We ran r²SCAN+DMFT at 600 K with a fixed double counting and no 4f levels on trivalent Ce, paramagnetic, from the conductivity under 0.5 eV on Al8Fe2Ce [#55] and found that its ħω_p (DMFT, σ(ω) integrated from 0 to 0.5 eV) is 3.25 eV. We ran r²SCAN+DMFT at 600 K with a fixed double counting, paramagnetic, from the conductivity under 0.5 eV on ErFe2Ge2 [I4/mmm] and found that its ħω_p (DMFT, σ(ω) integrated from 0 to 0.5 eV) is 3.36 eV.